Task: estimate the PBE result for a (10-10) slab of trigonal Mg₂SnZn₃S₃Se₃ in P31m (18.1 Å thick layer).
Answer: γ_surf 0.2 J m⁻²